According to ωB97X-D3(BJ), the gas-phase reaction HfCp2Cl2 + cyclo[OSiH2OSiH2] → Hf(OSiH2OSiH2(cyclo[CHCHCHCHCH]))CpCl2 (second reactant: a molecular model of a siloxane ring of two Si; surface modeled: silica) has a Hirshfeld charge at the Hf center of the product of 0.64 e and a partial charge on the reaction-site silicon of the product (Hirshfeld) of 0.42 e.